Formula & Space group & Functional & Bulk modulus [GPa] \\
\hline
ScZnAl$_2$ & P4/mmm, tetragonal & r2SCAN meta-GGA & 91 \\
Ga$_2$BiAs & P-4m2, tetragonal & r²SCAN+rVV10 & 57 \\
ThIn3 & Pm-3m & r2SCAN meta-GGA & 72 \\
Ga$_5$P$_3$Te$_3$ & Cm, monoclinic & r2SCAN meta-GGA & 56 \\
ScAgAl$_2$ & Pnma, orthorhombic & r2SCAN meta-GGA & 95 \\
CdMnAl$_4$S$_8$ & P-4, tetragonal & r²SCAN+rVV10 & 46 \\
orthorhombic CaVO$_3$ & - & r²SCAN+U & 185 \\
ScZr3O & Pm-3m & r2SCAN meta-GGA & 120 \\
LiMn$_2$Ni$_9$ & P4/mmm, tetragonal & r2SCAN meta-GGA & 173 \\
CaSn$_2$O$_4$ & Imma, orthorhombic & r2SCAN meta-GGA & 77 \\
ZnBeGe$_2$N$_4$ & I-4, tetragonal & r²SCAN+rVV10 & 200 \\
manganese tellurite & Pnma, orthorhombic & r²SCAN+U & 86 \\